First-principles data

When the second transition state in the aqueous cleavage of the In-N bond of InCl2(H2O)-NHIn(OH)2(H2O) (a cluster model of InN) by H2O2 (keeping its O-O bond) (3 further explicit waters, etchant at 1 mol/L, a path on which the metal first binds the new group; at this point: In-N breaks and 2 H transfers) is calculated with B3LYP-D4/C-PCM, the d(In–N) for the bond to the leaving group is 2.875 Å and the imaginary-mode frequency νi (magnitude) is 174 cm^-1.
We ran B3LYP-D4/C-PCM on the second transition state in the aqueous cleavage of the In-N bond of InF2(H2O)-NHIn(OH)2(H2O) (a cluster model of InN) by HCl (3 further explicit waters, etchant at 1 mol/L, its parts already together, a path on which the metal first binds the new group; at this point: In-N breaks and H transfer) and found that its d(In–N) for the bond to the leaving group is 2.995 Å and its imaginary-mode frequency νi (magnitude) is 158 cm^-1.
When the protolysis reaction InCl3(g) + (CH3)2NNH2(g) → In(CH3N(CH3)NH)Cl2(g) + HCl(g) is calculated with ωB97X-D3(BJ), the In-N distance (new bond, first product) is 2.03 Å, the Mayer bond order of the new In-N bond in the first product is 1.10, the Hirshfeld charge of In in the first product is 0.62 e, the H-Cl bond length in the second product (bond formed by the reaction) is 1.28 Å and the Mayer bond order of the new H-Cl bond in the second product is 0.99.